{"compound": "LaIrPN", "space_group": "P4/nmm", "method": "DFT-r2SCAN", "nearest neighbours (P–N) [Å]": 1.67, "nearest neighbours (Ir–P) [Å]": 2.37, "nearest neighbours (La–N) [Å]": 2.48}
{"compound": "C₁₈H₁₀N₂S₂", "space_group": "Pmn2₁", "method": "r2SCAN+rVV10", "nearest neighbours (C–H) [Å]": 1.08, "nearest neighbours (C–N) [Å]": 1.31, "nearest neighbours (C–C) [Å]": 1.37, "nearest neighbours (C–S) [Å]": 1.76}
{"compound": "Fe₂Ce₂O₅S₂", "space_group": "I4/mmm", "method": "DFT-r2SCAN", "nearest neighbours (Fe–O) [Å]": 1.76, "nearest neighbours (Ce–O) [Å]": 2.33, "nearest neighbours (Ce–S) [Å]": 2.93}
{"compound": "TcZr₃", "space_group": "Immm", "method": "DFT-r2SCAN", "nearest neighbours (Zr–Tc) [Å]": 2.72}
{"compound": "Au4I3Cl", "space_group": "Cmm2", "method": "r2SCAN+rVV10", "nearest neighbours (Au–Cl) [Å]": 2.37, "nearest neighbours (Au–I) [Å]": 2.60}
{"compound": "RuSrSi", "space_group": "P4/nmm", "method": "DFT-r2SCAN", "nearest neighbours (Ru–Si) [Å]": 2.37, "nearest neighbours (Sr–Ru) [Å]": 3.25}
{"compound": "MoZnO₄", "space_group": "C2/c", "method": "r2SCAN+rVV10", "nearest neighbours (Mo–O) [Å]": 1.75, "nearest neighbours (Zn–O) [Å]": 1.97}
{"compound": "Zn₃Ag₂Y", "space_group": "P6/mmm", "method": "DFT-r2SCAN", "nearest neighbours (Zn–Zn) [Å]": 2.65, "nearest neighbours (Ag–Zn) [Å]": 2.69, "nearest neighbours (Y–Ag) [Å]": 3.06}
{"compound": "In₃PtNa₃O₈", "space_group": "R3̄m", "method": "DFT-r2SCAN", "nearest neighbours (Pt–O) [Å]": 2.04, "nearest neighbours (In–O) [Å]": 2.19, "nearest neighbours (Na–O) [Å]": 2.42}
{"compound": "Fe6AlSn", "space_group": "P4/mmm", "method": "DFT-r2SCAN", "nearest neighbours (Fe–Al) [Å]": 2.53, "nearest neighbours (Fe–Fe) [Å]": 2.53, "nearest neighbours (Fe–Sn) [Å]": 2.65}
{"compound": "CaLi₂At₄", "space_group": "C2/m", "method": "r2SCAN+rVV10", "nearest neighbours (Li–At) [Å]": 2.92, "nearest neighbours (Ca–At) [Å]": 3.19}
{"compound": "Ga₃Cr₄Ti₂C₃", "space_group": "C2/c", "method": "DFT-r2SCAN", "nearest neighbours (Cr–C) [Å]": 1.98, "nearest neighbours (Ti–C) [Å]": 2.10, "nearest neighbours (Cr–Ga) [Å]": 2.67}
{"compound": "MoNbCo₂Ba₄O₁₂", "space_group": "Cmmm", "method": "r2SCAN+U", "nearest neighbours (Mo–O) [Å]": 1.91, "nearest neighbours (Co–O) [Å]": 1.93, "nearest neighbours (Nb–O) [Å]": 1.97, "nearest neighbours (Ba–O) [Å]": 2.84}
{"compound": "Al₂NiNb₆", "space_group": "P6̄2m", "method": "DFT-r2SCAN", "nearest neighbours (Nb–Ni) [Å]": 2.49, "nearest neighbours (Nb–Al) [Å]": 2.73}
{"compound": "chervetite (V₂Pb₂O₇)", "method": "DFT-r2SCAN", "nearest neighbours (V–O) [Å]": 1.66, "nearest neighbours (Pb–O) [Å]": 2.36}
{"compound": "Co₂MgP", "space_group": "Pnma", "method": "DFT-r2SCAN", "nearest neighbours (Co–P) [Å]": 2.25, "nearest neighbours (Mg–P) [Å]": 2.54}
{"compound": "BaCa", "space_group": "Pmma", "method": "DFT-r2SCAN", "nearest neighbours (Ba–Ca) [Å]": 4.17}
{"compound": "NiCo₈Zr₃", "space_group": "R3m", "method": "DFT-r2SCAN", "nearest neighbours (Co–Co) [Å]": 2.38, "nearest neighbours (Zr–Co) [Å]": 2.68, "nearest neighbours (Co–Ni) [Å]": 2.70}
{"compound": "CuMgP", "space_group": "P6₃mc", "method": "DFT-r2SCAN", "nearest neighbours (Cu–P) [Å]": 2.37, "nearest neighbours (Mg–P) [Å]": 2.63}
{"compound": "Cs2Np2S5", "space_group": "Cmce", "method": "r2SCAN+rVV10", "nearest neighbours (Np–S) [Å]": 2.70, "nearest neighbours (Cs–S) [Å]": 3.45}
{"compound": "CaSeO₃", "space_group": "P2₁/c", "method": "DFT-r2SCAN", "nearest neighbours (Se–O) [Å]": 1.69, "nearest neighbours (Ca–O) [Å]": 2.37}
{"compound": "CaCuSiO₄·H₂O", "space_group": "P2₁/c", "method": "DFT-r2SCAN", "nearest neighbours (H–O) [Å]": 0.98, "nearest neighbours (Si–O) [Å]": 1.62, "nearest neighbours (Cu–O) [Å]": 1.91, "nearest neighbours (Ca–O) [Å]": 2.32}
{"compound": "BeAgKBr₄", "space_group": "P2₁/m", "method": "r2SCAN+rVV10", "nearest neighbours (Be–Br) [Å]": 2.17, "nearest neighbours (Ag–Br) [Å]": 2.71, "nearest neighbours (K–Br) [Å]": 3.23}
{"compound": "ZnAuCe", "space_group": "Pnma", "method": "DFT-r2SCAN", "nearest neighbours (Au–Zn) [Å]": 2.68, "nearest neighbours (Ce–Au) [Å]": 3.12}
{"compound": "Au₃Mn₂", "space_group": "I4/mmm", "method": "DFT-r2SCAN", "nearest neighbours (Mn–Au) [Å]": 2.76}
{"compound": "SnAg₄Pd", "space_group": "C2/m", "method": "DFT-r2SCAN", "nearest neighbours (Ag–Ag) [Å]": 2.75, "nearest neighbours (Pd–Sn) [Å]": 2.80}
{"compound": "Ti3Ga7", "space_group": "C2/m", "method": "DFT-r2SCAN", "nearest neighbours (Ga–Ga) [Å]": 2.65, "nearest neighbours (Ti–Ga) [Å]": 2.68}
{"compound": "C11H17NO3S", "space_group": "P-1", "method": "r2SCAN+rVV10", "nearest neighbours (H–O) [Å]": 0.97, "nearest neighbours (H–N) [Å]": 1.03, "nearest neighbours (C–H) [Å]": 1.08, "nearest neighbours (C–C) [Å]": 1.39, "nearest neighbours (O–S) [Å]": 1.44}
{"compound": "Pt₃Pd₄Cr", "space_group": "Immm", "method": "DFT-r2SCAN", "nearest neighbours (Pt–Pt) [Å]": 2.71, "nearest neighbours (Cr–Pt) [Å]": 2.72, "nearest neighbours (Cr–Pd) [Å]": 2.74, "nearest neighbours (Pd–Pd) [Å]": 2.76}
{"compound": "PtPdNb", "space_group": "Cmcm", "method": "DFT-r2SCAN", "nearest neighbours (Pd–Pd) [Å]": 2.79, "nearest neighbours (Pt–Pt) [Å]": 2.79, "nearest neighbours (Nb–Nb) [Å]": 2.80}
{"compound": "TiLaSbO₆", "space_group": "Pna2₁", "method": "DFT-r2SCAN", "nearest neighbours (Ti–O) [Å]": 1.85, "nearest neighbours (Sb–O) [Å]": 1.95, "nearest neighbours (La–O) [Å]": 2.45}
{"compound": "Tl₂Cd₃Sb₃", "space_group": "C2/m", "method": "r2SCAN+rVV10", "nearest neighbours (Sb–Sb) [Å]": 2.83, "nearest neighbours (Cd–Sb) [Å]": 2.84, "nearest neighbours (Cd–Tl) [Å]": 3.30, "nearest neighbours (Tl–Sb) [Å]": 3.37}